DFT results

formula; case; functional; remark; result
pristine TiN(100); "tricarbonyl(trimethylenemethane)ruthenium adsorbed on a full inhibitor layer of benzaldehyde (bound by benzaldehyde → benzaldehyde*; 2.2 per nm²), less one molecule per cell,, 1.78 nm² cell"; transition-state theory on rev-vdW-DF2//r2SCAN+rVV10; "not checked against measurements; with estimated vibrations"; "activation energy of non-dissociative desorption at 250 °C (Arrhenius) 0.76 eV; common logarithm of k_des in s⁻¹ for the molecularly adsorbed species leaving intact at 150 °C 10.2; common logarithm of k_des in s⁻¹ for the molecularly adsorbed species leaving intact at 250 °C 12.0"
amorphous Al2O3 with 7.2 OH per nm²; reaction GeCl4 → GeCl3* + Cl* (with one of the surface's OH pulled off it and onto the Ge, so that the unit has no bond to the surface), 1.11 nm² cell; ωB97M-V//r2SCAN+rVV10; "not checked against measurements; a product has no bond to the surface, and might desorb; one patch of a glass that a learned potential made; the slab has a lower form"; reaction energy from the separated reactants to the adsorbed products -1.09 eV
wurtzite CoO(0001) with 5.7 bridging OH per nm² (a model of cobalt's native oxide); "reaction MoO2Cl2 → MoO2Cl* + Cl* at a full inhibitor layer of aniline (bound by aniline + OH* → C6H6N* + H2O; 3.6 per nm²), 1.40 nm² cell"; r2SCAN+rVV10; not checked against measurements; reaction energy from the separated reactants to the adsorbed products -1.87 eV
amorphous TiO2 with 4.1 OH per nm², carrying the product of O-H* + Ru(acac)3 → O-Ru(acac)2* + Hacac; H2 adsorbed, 1.46 nm² cell; HSE06-D3(BJ)//r2SCAN+rVV10; "not checked against measurements; one patch of a glass that a learned potential made; the precursor's own reaction is doubtful"; adsorption energy of the intact molecule, negative when bound -0.14 eV
amorphous Ta2O5 with 4.7 OH per nm², carrying the product of O-H* + Ru(acac)3 → O-Ru(acac)2* + Hacac; reaction Ru(acac)2* + H2 → RuH(acac)* + Hacac, 1.27 nm² cell, gas at 10 Pa; transition-state theory on r2SCAN+rVV10; "not checked against measurements; one patch of a glass that a learned potential made; the slab has a lower form"; "Arrhenius activation energy for desorption of the gaseous product at 250 °C 0.58 eV; log10 of the product desorption prefactor in s⁻¹ (250 °C) 18.6; log10 of the desorption rate constant of the gaseous product in s⁻¹ at 250 °C 13.0"
a-SiO₂ (4.1 OH/nm²); "reaction C8H11O2Si* + H2O → C8H12O3Si + H* at a full inhibitor layer of trimethoxy(phenyl)silane (bound by SiPh(OMe)3 + H* → SiC8H11O2* + CH4O; 2.1 per nm²), 1.45 nm² cell, gas at 10 Pa"; transition-state theory on rev-vdW-DF2//r2SCAN+rVV10; "r2SCAN+rVV10 missed its lab check on layers' densities and losses; a higher saddle may lie on the way; one patch of a glass that a learned potential made; the slab has a lower form"; "Arrhenius activation energy referenced to the adsorbed state at 250 °C 1.51 eV; log10(k/s⁻¹) from the adsorbed state at 250 °C -2.5; base-10 logarithm of the reverse rate coefficient in s⁻¹ at 250 °C 2.8; log10 of the reaction probability at 250 °C -13.5"
clean (111) surface of copper; "reaction C2H2N3* + H2O → triazole + OH* at a full inhibitor layer of 1,2,4-triazole (bound by triazole → C2H2N3* + ½ H2; 5.4 per nm²), 1.48 nm² cell"; rev-vdW-DF2//r2SCAN+rVV10; "r2SCAN+rVV10 missed its lab check on layers' densities and losses; from a constrained structure, not a true saddle; includes a rearrangement of the surface; other bonds change too"; ΔE‡ (from the adsorbed state) 0.25 eV
amorphous MoO₃, OH coverage 4.1 nm⁻² (native MoOx model); "reaction MoCl5 → MoCl4* + Cl* at a full inhibitor layer of (dimethylamino)trimethylsilane (bound by SiMe3(NMe2) + H* → SiC3H9* + C2H7N; 2.7 per nm²), less one molecule per cell,, 1.46 nm² cell"; HSE06-D3(BJ)//r2SCAN+rVV10; "not checked against measurements; a structure isn't fully relaxed; a surface atom is drawn up, over an unknown barrier; from a constrained structure, not a true saddle; one patch of a glass that a learned potential made"; "saddle-point energy relative to the isolated reactants -0.07 eV; ΔE‡ (from the adsorbed state) 1.19 eV; ΔE_TS = E_TS(with inhibitor) − E_TS(without inhibitor), best site on each surface 0.36 eV"
clean (0001) surface of ruthenium; "reaction Ru-[C4H10Si]* + HfCl4 → Ru-HfCl3* + [C4H10Si]Cl at a full inhibitor layer of butylsilane (bound by SiH3(nBu) → SiC4H10* + H2; 6.3 per nm²), 1.57 nm² cell"; r2SCAN+rVV10; "not checked against measurements; from a constrained structure, not a true saddle; the reference layer relaxed to a lower form"; "saddle-point energy relative to the isolated reactants 4.69 eV; ΔE‡ (from the adsorbed state) 5.06 eV"
clean (110) surface of tungsten; "reaction Hf(NMe2)4 → C8H23HfN4* + H* (by C-H scission; Hf(NMe2)4 = tetrakis(dimethylamido)hafnium) at a full inhibitor layer of acetone (bound by acetone → C3H5O* + ½ H2; 4.7 per nm²), less one molecule per cell,, 1.48 nm² cell, gas at 10 Pa"; transition-state theory on rev-vdW-DF2//r2SCAN+rVV10; "not checked against measurements; assumes that the H is carried off; with estimated vibrations"; "lg(r_net / s⁻¹) per site, competing pathways excluded, T = 150 °C -5.5; lg(r_net / s⁻¹) per site, competing pathways excluded, T = 250 °C -5.8; lg(r_net / s⁻¹) per site, competing pathways excluded, T = 350 °C -5.9"
a-Si₃N₄ slab terminated by NH₂ (4.3 nm⁻²) and NH (4.3 nm⁻²); "reaction [C2H3O2]* + MoCp2H2 → H* + [C2H3O2]MoH(C5H5)2 (MoCp2H2 = bis(cyclopentadienyl)dihydridomolybdenum) at a full inhibitor layer of acetic acid (bound by AcOH + NH2* → C2H3O2* + NH3; 4.3 per nm²), less one molecule per cell,, 1.16 nm² cell, gas at 10 Pa"; transition-state theory on r2SCAN+rVV10; "not checked against measurements; its edge-sharing tetrahedra may be unusually reactive; one patch of a glass that a learned potential made; the slab has a lower form; with estimated vibrations"; "Arrhenius activation energy for desorption of the gaseous product at 250 °C 1.08 eV; log10 of the product desorption prefactor in s⁻¹ (250 °C) 19.6; log10 of the desorption rate constant of the gaseous product in s⁻¹ at 250 °C 9.2"
bare Pnma-NiSi(010) (b < a, c); "reaction [C6H5N]H* + Hf(NMe2)4 → [C6H5N]Hf(NMe2)3* + HNMe2 (Hf(NMe2)4 = tetrakis(dimethylamido)hafnium) at a full inhibitor layer of aniline (bound by aniline → C6H6N* + H*; 2.7 per nm²), 1.13 nm² cell"; r2SCAN+rVV10; "not checked against measurements; an unconfirmed saddle; other bonds change too; the slab has a lower form"; "saddle-point energy relative to the isolated reactants 0.28 eV; ΔE‡ (from the adsorbed state) 1.34 eV"
clean (0001) surface of cobalt; reaction Ru(chd)(CO)3 → Ru(CO)3* + chd* (Ru(chd)(CO)3 = tricarbonyl(1,3-cyclohexadiene)ruthenium), 0.84 nm² cell, gas at 10 Pa; transition-state theory on rev-vdW-DF2//r2SCAN+rVV10; "this method missed its lab check on sticking probabilities; from a constrained structure, not a true saddle; with estimated vibrations"; log10(k/s⁻¹) from the adsorbed state at 250 °C 3.5
Mo native oxide (a-MoO₃ model, OH density 4.1 nm⁻²) versus a-SiO₂ (OH density 4.1 nm⁻²); initial uptake of bis(ethylbenzene)molybdenum with no inhibitor, precursor at 10 Pa; transition-state theory on r2SCAN+rVV10 (no better than guessing on published processes); "this method missed its lab check on sticking probabilities; first steps on ideal surfaces, not a film's selectivity; one patch of a glass that a learned potential made; the limits are for a further step that takes 1 s or no time; the slab has a lower form; this approach missed its lab check on selectivity; uptake on SiO2 is rough; uptake on oxidised Mo may be too high"; "lower limit of log10 of the uptake rate on oxidised Mo over that on SiO₂ at 150 °C 5.9; lower limit of log10 of the uptake rate on oxidised Mo over that on SiO₂ at 250 °C 5.9; lower limit of log10 of the uptake rate on oxidised Mo over that on SiO₂ at 350 °C 5.9; upper limit of log10 of the uptake rate on oxidized Mo over that on SiO₂ at 150 °C 7.4; upper limit of log10 of the uptake rate on oxidized Mo over that on SiO₂ at 250 °C 9.7; upper limit of log10 of the uptake rate on oxidized Mo over that on SiO₂ at 350 °C 11.3"
clean (110) surface of molybdenum; "MoCl5 adsorbed on a full inhibitor layer of (dimethylamino)dimethyl(3,3,3-trifluoropropyl)silane (bound by SiMe2(C2H4CF3)(NMe2) → SiC7H15NF3* + ½ H2; 2.0 per nm²), less one molecule per cell,, 1.54 nm² cell"; optB88-vdW//r2SCAN+rVV10; "not checked against measurements; its electronic state is in doubt"; adsorption energy of the intact molecule, negative when bound -6.33 eV
AlN(0001), with NH2 on three in four of the top Al atoms and NH3 on the rest, carrying the product of N-H* + Ru(cymene)(chd) → N-Ru(cymene)(chd·H)*; reaction Ru(cymene)(chd·H)* + H2 → Ru(chd·H)(H2)* + cymene (with the co-reactant's H-H bond parted), 1.00 nm² cell; optB88-vdW//r2SCAN+rVV10; "not checked against measurements; a lower path may exist; crowded by its periodic images; the ligand could probably leave far faster unaided; the polar slab has an unscreened field; the precursor's own reaction is doubtful; the reference surface relaxed to a lower form"; saddle-point energy relative to the isolated reactants 0.01 eV
a-HfO₂ (6.7 OH/nm²); "tetrakis(dimethylamido)hafnium adsorbed on a full inhibitor layer of CF3C2H4SH (bound by CF3C2H4SH + OH* → C3H4SF3* + H2O; 3.3 per nm²), less one molecule per cell,, 1.19 nm² cell"; ωB97M-V//r2SCAN+rVV10; "not checked against measurements; one patch of a glass that a learned potential made"; adsorption energy of the intact molecule, negative when bound -1.07 eV
pristine TiC(100); reaction Ru(EtCp)2 → Ru(EtCp)* + EtCp* (Ru(EtCp)2 = bis(ethylcyclopentadienyl)ruthenium), 1.21 nm² cell; rev-vdW-DF2//r2SCAN+rVV10; "r2SCAN+rVV10 missed its lab check on barriers; a structure isn't fully relaxed; crowded by its periodic images"; "ΔE‡ (from the adsorbed state) 2.09 eV; saddle-point energy relative to the isolated reactants 1.24 eV"
H-terminated Si₀.₅Ge₀.₅(100)-(2×1) (one H per dimer atom); "reaction PH2(tBu) → PH2* + tBu* (opening one of the surface's Si-Ge bonds; PH2(tBu) = (tert-butyl)phosphine), 1.22 nm² cell"; rev-vdW-DF2//r2SCAN+rVV10; "r2SCAN+rVV10 missed its lab check on barriers; a lower path may exist; one random arrangement of the alloy"; "ΔE‡ (from the adsorbed state) 2.04 eV; saddle-point energy relative to the isolated reactants 1.69 eV"
Si(100)(2×1) saturated with one NH₂/H pair per dimer (all NH₂ on one side of the row); MoO2Cl2 adsorbed, 1.18 nm² cell; rev-vdW-DF2//r2SCAN+rVV10; not checked against measurements; adsorption energy of the intact molecule, negative when bound -1.08 eV
bare Co(0001) versus amorphous SiO2 with 4.1 OH per nm²; initial uptake of tetrakis(ethylmethylamido)hafnium with no inhibitor, precursor at 10 Pa; transition-state theory on rev-vdW-DF2//r2SCAN+rVV10 (no better than guessing on published processes); "this method missed its lab check on sticking probabilities; first steps on ideal surfaces, not a film's selectivity; one patch of a glass that a learned potential made; the slab has a lower form; this approach missed its lab check on selectivity; uptake on Co(0001) may be too high; uptake on SiO2 may be too high"; "log10[uptake rate on Co(0001) / uptake rate on SiO₂] at 150 °C 0.0; log10[uptake rate on Co(0001) / uptake rate on SiO₂] at 250 °C 0.0; log10[uptake rate on Co(0001) / uptake rate on SiO₂] at 350 °C 0.0"
bare cubic TaN(100), distorted; "reaction hexyne → C6H9* + H* (by C-H scission, with the H going to the surface's N; hexyne = 3-hexyne), 1.54 nm² cell, gas at 10 Pa"; transition-state theory on optB88-vdW//r2SCAN+rVV10; "r2SCAN+rVV10 missed its lab check on sticking probabilities; a structure isn't fully relaxed; its electronic state is in doubt; the ideal slab's distortion is peculiar to this cell; with estimated vibrations"; log10(k/s⁻¹) from the adsorbed state at 250 °C -1.7
disordered RuO₂ layer on Ru(0001), with 3.8 OH per nm² (a model of ruthenium's native oxide); "reaction MoCl5 → MoCl4* + Cl* at a full inhibitor layer of butanethiol (bound by BuSH + OH* → C4H9S* + H2O; 3.8 per nm²), less one molecule per cell,, 1.57 nm² cell"; r2SCAN+rVV10; "not checked against measurements; from a constrained structure, not a true saddle; its electronic state is in doubt; one patch of a glass that a learned potential made; the reference layer relaxed to a lower form; the top may be a constrained point on the way into the layer"; "saddle-point energy relative to the isolated reactants -0.93 eV; ΔE_TS = E_TS(with inhibitor) − E_TS(without inhibitor), best site on each surface 1.32 eV"